1. Cu (space group Fm-3m), Co-P pair (Co on Cu's site and P on Cu's site), 108-site supercell, 4.38 Å apart, on lattice sites 4.37 Å apart, sharing 2 host neighbours: DFT-r2SCAN (remark: a lower filling of the d orbitals may be missing) magnetic moment of Co 1.87 μB, magnetic moment of P 0.00 μB
2. cubic lanthanum sesquioxide (space group Ia-3, No. 206), Hf substituting for La, on the 8a site with 6 O neighbours at a mean 2.45 Å: DD-RSH-CAM (remark: a lower state may be missing; this method missed its lab check) highest stable charge 1 e
3. bare β-Ga2O3(010) slab, etch step SOCl2(g) → Cl (on 2 Ga) + SOCl (on 1 Ga and 1 O) (SOCl2 breaking its S-Cl bond), 1.37 nm² cell: r2SCAN+rVV10 (remark: not checked against measurements; the surface is metastable, as it has a lower form) adsorption energy before reaction (negative if bound) -1.36 eV, reaction energy (from the separated reactants to the product) -3.19 eV
4. a 5-atom Mn cluster on bare CoSi2(111), ending in a Si-Co-Si trilayer, lowest flat-lying form: r2SCAN+rVV10 (remark: the flat form isn't level) shortest Mn-Mn distance within the cluster 2.48 Å, shortest distance to a surface Si atom 2.34 Å, net Bader charge on the cluster 2.09 e, net Hirshfeld spin moment on the cluster 0.2 μB, adhesion energy against the free cluster frozen in this shape (positive if bound) 15.24 eV
5. O dangling bond (backed by one Si) with added CH3 near the interface of SiO2 on the polar faces of 4H-SiC, 3.3 Å into the amorphous SiO2 from interface 1, the Si face, (0001), of 4H-SiC against SiO2: DFT-r2SCAN (remark: one site in one model; shallow levels aren't counted; a lower structure may be missing) stable charge with the Fermi level at the VBM of 4H-SiC 2 e, stable charge with the Fermi level at the CBM of 4H-SiC 0.00 e
6. hydroxylated α-Al2O3(0001), with 15.3 bridging OH per nm², reaction O-BCl2* + H2O → O-BCl(OH)* + HCl (co-reactant's ligand exchange; following O-H* + BCl3 → O-BCl2* + HCl; the grafted B is bonded to one O of the surface), 1.37 nm² cell: rev-vdW-DF2//r2SCAN+rVV10 (remark: r2SCAN+rVV10 missed its lab check on barriers; a lower path may exist) activation barrier (from the adsorbed state) 0.43 eV, transition-state energy (relative to the separated reactants) -0.23 eV, reverse barrier (from the adsorbed products) 0.79 eV, overall barrier (largest rise from any state to a later one, desorption included) 0.44 eV
7. thermal ALD of molybdenum on Mo(110) from molybdocene dichloride, then Si2H6, doses: 10 Pa for 2 s then 100 Pa for 10 s, with 5 s purges: a mean-field microkinetic model on RPBE//rev-vdW-DF2 (worse than guessing on published processes) (remark: this model missed its lab check; the precursor already loosens a ligand as it lands; the model has no sink for the precursor's carbon, so any that stays limits growth; no growth of Mo, with solid C favoured; that may be false, as this functional puts deposition too far uphill) net Mo growth per cycle (100 °C) 0.00 atoms/nm²
8. a shorted capacitor of polar (Pca21) ZrO2 (001) between Ti-ended TiN(111) electrodes, 8 cation planes thick, rock-salt TiN strained to fit the film, abrupt single-domain model, polarization counted from cubic fluorite, with 1/2 O removed for each outermost cation at its top interface, polarized toward the top interface, planes counted from the interface that the polarization points away from: r2SCAN+rVV10 (remark: not checked against measurements) mean cation Bader charge in cation plane 7 2.63 e, mean cation Bader charge in cation plane 8 1.61 e
9. (101) face of alpha-cristobalite SiO2 carrying 4.9 hydroxyls per square nanometre as single silanols, C atom (in C4H10O2Sb; bonded to 2 H, O and C; C-O 1.43 Å, C-C 1.51 Å) of the adsorbed product of the step O-H* + Sb(OEt)3 → O-Sb(OEt)2* + EtOH, coverage 0.61 per nm²: r2SCAN ΔSCF on r2SCAN+rVV10 geometries (remark: its lab check passed, but had no case like this; the product may have lower forms; less sure, as electrons probably drifted into a level that the hole pulls down) core-level C 1s binding energy (from the vacuum level of the adsorbate-free surface, calibrated to one measured line) 291.49 eV
10. bare MgO(100), Co atom (bonded to 7 C) of intact adsorbed CoCp(CO)2, coverage 0.71 per nm²: PBEsol ΔSCF on r2SCAN+rVV10 geometries (remark: not checked against measurements; less sure, as electrons probably drifted into a level that the hole pulls down; less sure for a transition metal in a compound) core-level Co 2p3/2 binding-energy shift (relative to Co bonded to 7 C in gaseous CoCp(CO)2) -0.39 eV
11. a-In2O3, O atom (bonded to 4 In; 2.74 Å from the defect) at interstitial H (charge -1; as H on metal; nearest metals In at 1.9 Å, In at 2.7 Å, In at 2.9 Å, In at 3.1 Å and In at 3.2 Å): LAK on r2SCAN geometries (remark: such values missed their lab check; a learned potential made the glass; usually not the lowest form at this charge) quadrupole coupling C_Q of ¹⁷O -3.14 MHz
12. ZrO2 in the polar orthorhombic Pca2_1 phase, (011) film at -2% biaxial strain, uniform polarization reversal with the polar and spacer layers swapping roles: r2SCAN+rVV10 mean travel of the anions relative to the cations 0.601 Å, effective charge of an anion over its travel -1.99 e
13. amorphous ternary oxide containing indium and gallium in a mole ratio of 3 to 1, H atom (of a hydroxyl; nearest O at 0.995 and 1.54 Å; its O has Ga at 1.91 Å (which has 4 O), In at 2.23 Å (6 O)) at interstitial H (charge -1; as a hydroxyl; nearest metals Ga at 2.3 Å, In at 2.7 Å, In at 2.8 Å, In at 2.9 Å and In at 3.1 Å): DFT-r2SCAN (remark: such values missed their lab check, which had only other elements; a learned potential made the glass; metals trap two of the electrons, and in HSE06 such forms are almost never as stable as charge +1; includes a lasting rearrangement of the glass) quadrupole coupling C_Q of ²H 0.199 MHz, field-gradient asymmetry η 0.03
14. diamond cubic Si (space group Fd-3m), B on Si's site next to N on Si's site, net spin 0 μB at charge 0 and 1 μB at charge -1: r2SCAN + one-dimensional multiphonon theory with HSE06 coupling (remark: from an extrapolated curve; other routes probably dominate; such values missed their lab check badly, and real capture can be far faster) direct multiphonon capture cross-section at 300 K (hole capture at charge -1) 7.3e-22 cm²
15. aqueous oxidation of the Si-P bond of SiH2(OH)-PH2 (a cluster model of phosphorus-doped silicon) by H2O2 with HF, 3 further explicit waters, etchant at 1 mol/L, its parts already together, multistep oxidation: LC-ωPBE-D3(BJ)/SMD//B3LYP-D4 (remark: this method missed its lab check) Gibbs energy of the reactant complex relative to the separated reactants (25 °C) 19.3 kJ/mol, Gibbs energy of the first transition state relative to the separated reactants (Si-O forms and 2 H transfers, 25 °C) 44.2 kJ/mol, Gibbs energy of the intermediate relative to the separated reactants (adduct, 25 °C) 44.8 kJ/mol, Gibbs energy of the second transition state relative to the separated reactants (P-O forms, Si-P breaks, O-O breaks and 3 H transfers, 25 °C) 112.4 kJ/mol, Gibbs energy of the product complex relative to the separated reactants (25 °C) -421.8 kJ/mol
16. rhombohedral dibismuth tritelluride (space group R-3m, No. 166), C substituting for Bi: DFT-HSE06 (remark: spin-orbit coupling matters here, and is left out; this method missed its lab check) transition level above valence band (+1/0) 0.07 eV
17. 2H-MoS2 (P63/mmc) with Se on 2.08% of the S sites (7.7×10²⁰ cm⁻³), bulk layered crystal, periodic array of neutral dopants, at the undoped r2SCAN+rVV10 lattice, no spin-orbit coupling: TASK on r2SCAN+rVV10 geometries (remark: not checked against measurements) shift of the valence band edge on doping (aligned at the host's cores) -0.001 eV, spectral weight kept by the valence band edge 100 %, share of the valence band edge on Se 0.5 %
18. cubic scandium trialuminide (space group Pm-3m, No. 221), freestanding (110) thin film (t = 1.3 nm), 9 atomic layers, both faces Al-terminated, with 4.2 F atoms/nm² adsorbed in an ordered layer on the top face: PBEsol on rescaled r2SCAN geometries density of states at the Fermi level (per atom of the conductor) 0.430 states/(eV atom)
19. In monomer on Zr(0001): DFT-PBEsol (remark: the same calculation in r2SCAN+rVV10 missed its lab check on barriers) hopping diffusion barrier in the easiest direction 0.082 eV
20. reaction Ir(CH2CHCHCH2)(Cp)* → Ir(CH2CHCCH2)(Cp)* + H* on Ir(211) precovered with 7.7 NH per nm², 1.82 nm² cell: rev-vdW-DF2 (remark: this method missed its lab check on clean surfaces' barriers; the barrier may be too high, as the path starts above the reactants' lowest state; any barrier to entering the layer is left out) energy of the transition state relative to the gas-phase reactant -0.92 eV
21. reaction H2O2 + Si(OH)3(Ge(GeH3)3) → H2O + Si(OH)3(OGe(GeH3)3) in aqueous solution, undissociated molecules at 1 mol/L in pure water, no explicit solvent: r2SCAN-D4/SMD//B3LYP-D4 (remark: checked against only a few measurements) Gibbs energy of reaction at 25 °C -442.6 kJ/mol
22. gas-phase insertion Ti(CH3)2Cp2 + SiH2 → Ti(SiH2CH3)(CH3)Cp2: r2SCAN-D4//ωB97X-D3(BJ) (remark: the same calculation in ωB97M-V missed its lab check on transition metals' reaction enthalpies) reaction enthalpy at 298 K -293.9 kJ/mol
23. silicon nitride cluster model Si(OH)3-NHSiH3 in the second intermediate state of its Si–N bond-breaking reaction with aqueous HF2⁻, 2 further explicit waters, etchant at 1 mol/L, associative path; at this point: adduct: ωB97M-V/SMD//B3LYP-D4 Si-N Wiberg bond order (bond to the leaving group) 0.41, intrinsic atomic orbital charge on the central Si 1.89 e, intrinsic atomic orbital charge on the leaving N -0.96 e, Si-F Wiberg bond order (new bond) 0.51
24. amorphous ternary oxide containing gallium and zinc in a mole ratio of 1 to 1, O atom (neighbours Ga at 1.87 Å (which has 4 O), Zn at 1.90 Å (3 O), Zn at 1.97 Å (4 O), Zn at 2.15 Å (4 O); 2.75 Å from the defect) at an O vacancy (charge +2; the missing O was bonded to 4 Zn; nearest metals Zn at 2.3 Å, Zn at 2.5 Å, Zn at 2.7 Å, Zn at 2.7 Å and Ga at 3.3 Å), 1 eV broadening, energy scale calibrated to ZnO's measured peak: r2SCAN with a full core hole (remark: not checked against measurements; a learned potential made the glass) peak cross-section of the O K-edge absorption (1st of 3 peaks) 1.12 Mb, peak cross-section of the O K-edge absorption (2nd of 3 peaks) 0.53 Mb, peak cross-section of the O K-edge absorption (3rd of 3 peaks) 0.57 Mb
25. amorphous In-Ga-Zn oxide (In:Ga:Zn = 3:2:1), O atom (bonded to 1 In and 2 Ga; to 2 In and 2 Ga without the defect; 2.35 Å from the defect) at an O vacancy (charge +2; the missing O was bonded to 1 In, 1 Ga and 1 Zn; nearest metals Ga at 2.1 Å, Zn at 2.1 Å, In at 2.2 Å, Ga at 3.1 Å and Ga at 3.3 Å): HSE06 on r2SCAN geometries (remark: such values missed their lab check; a learned potential made the glass) quadrupole coupling C_Q of ¹⁷O 4.06 MHz
26. a-InGaZnO4 terminated by OH at an areal density of 6.9 nm⁻², band of the bend of OH bonded to Ga and In (mixed with the bend of OH bonded to two Zn; the 3rd highest in wavenumber of 4 such; one mode per cell) at the reacting site before the step O-H* + O-WF5* → (O)2WF4* + HF (earlier: WF6 binds at O-H and loses F as HF), 1.2 nm² cell: r2SCAN+rVV10 (remark: such values missed their lab check in r2SCAN+rVV10; one small patch, and a learned potential made the glass) harmonic wavenumber 843 cm-1, harmonic wavenumber with D in place of H 602 cm-1
27. a free-standing (111) film of 6 cation layers cut from polar orthorhombic (Pca21) ZrO2, polar axis c, with 1 × (OH⁻ added on the positive face and H⁺ added on the negative face), doped with 2 Y for Zr and 1 O vacancy per 46 Å² cell, dopants in the middle layers: r2SCAN on r2SCAN+rVV10 geometries (remark: not checked against measurements) solution energy (taking up bixbyite Y2O3 and giving off monoclinic ZrO2) 0.232 eV per Y
28. polar orthorhombic HfO2 (space group 29) with a cation-site Ti fraction of 12.5%, clamped to the polar phase's (001) plane at +2% biaxial strain, in its own lowest orientation, one quasi-random Hf28Ti4O64 cell: DFT-r2SCAN (remark: not checked against measurements) shortest edge of the pseudocubic cell 4.962 Å, middle edge of the pseudocubic cell 5.090 Å, longest edge of the pseudocubic cell 5.343 Å
29. amorphous indium gallium zinc oxide with an atomic ratio of In:Ga:Zn = 1:2:1, O atom (bonded to 3 In and 1 Zn; 3.49 Å from the defect) at interstitial H (charge +1; as a hydroxyl; nearest metals In at 2.6 Å, Zn at 2.7 Å, In at 2.8 Å, Zn at 2.9 Å and In at 3.0 Å): DFT-r2SCAN (remark: such values missed their lab check; a learned potential made the glass) quadrupole coupling C_Q of ¹⁷O 4.00 MHz, field-gradient asymmetry η 0.42
30. clean Nb(110) surface after uptake of 3.3 F atoms/nm², reaction HF(g) → F(surface) + 1/2 H2(g), 0.92 nm² cell: rev-vdW-DF2//r2SCAN+rVV10 (remark: r2SCAN+rVV10 missed its lab check) mean reaction energy (from zero up to this coverage) -2.06 eV
31. reaction Ru(tmm)(CO)3(g) + 4 O3(g) → Ru(s) + 5 CO2(g) + 2 CO(g) + 3 H2O(g), tmm: trimethylenemethane: RPBE//rev-vdW-DF2 (remark: this method missed its lab check, putting depositions too far uphill) electronic reaction energy -29.52 eV, reaction free energy with each gas at 1 bar (200 °C) -32.70 eV, reaction free energy with each gas at 1 bar (300 °C) -33.39 eV, reaction free energy with each gas at 1 bar (400 °C) -34.06 eV
32. atomic Al adsorbed on Al/Co-terminated CoAl(110) precovered with 6.6 O per nm², 0.91 nm² cell: rev-vdW-DF2 net Bader charge on the adsorbate 1.33 e, work function change on adsorption -0.61 eV, highest harmonic wavenumber of the adsorbate 338 cm-1